DFT results

Q: What does DFT (PBEsol) give for AlB2-type vanadium diboride?
A: The phonon-limited resistivity at 300 K is 7.6 μΩ cm.
In experiments on it, the resistivity is 16 μΩ cm (AlB2 type, 293 K).

Q: What does DFT (PBEsol) give for Ag (Fm-3m) (+4.5% shear strain between [110] and [001])?
A: The phonon-limited resistivity at 300 K is 1.6 μΩ cm.
Experiment gives unstrained Ag (Fm-3m) a resistivity of 1.63 μΩ cm (293 K).

Q: What does DFT (r2SCAN) give for AsBMo2 (P-6m2) (on the lattice of Mo2AsP)?
A: The phonon-limited resistivity at 300 K is 45.2 μΩ cm.

Q: What does DFT (PBEsol) give for MoSi2-type PdTi2?
A: The phonon-limited resistivity at 300 K is 15.0 μΩ cm.

Q: What does DFT (PBEsol) give for SrRh2P2 (I4/mmm)?
A: The phonon-limited resistivity at 300 K is 31.8 μΩ cm.

Q: What does DFT (PBEsol) give for HfC (Fm-3m) (on the lattice of TaC)?
A: The phonon-limited resistivity at 300 K is 8.8 μΩ cm.
In the lab, unstrained HfC (Fm-3m) shows a resistivity of 37 μΩ cm (298 K).

Task: estimate the DFT (PBEsol) result for NaTl-type LiZn (Fd-3m).
Answer: phonon-limited resistivity at 300 K 7.0 μΩ cm

Task: estimate the DFT (r2SCAN) result for B2 cobalt monoaluminide.
Answer: phonon-limited resistivity at 300 K 3.5 μΩ cm
In experiments on it, the resistivity is 16.6 μΩ cm.